Calculated properties

Formula & Symmetry & System & Functional & Result \\
\hline
CsAgHgSe2 & Cmme & - & r²SCAN+rVV10 & crystal density 6.96 g/cc; formation energy ΔEcp relative to the most competing phases 24 meV atom⁻¹; cohesive energy per atom 2.66 eV atom⁻¹ \\
MgCo2NiC & P4/mmm & - & r²SCAN & E_f -0.03 eV atom⁻¹ \\
LaSbSe & P4/nmm & - & HSEsol & magnetic moment per atom 0.00 μB per atom \\
UOs2Si2 & I4/mmm & no spin & r²SCAN & G-modulus 105 GPa; Young's modulus of elasticity 271 GPa \\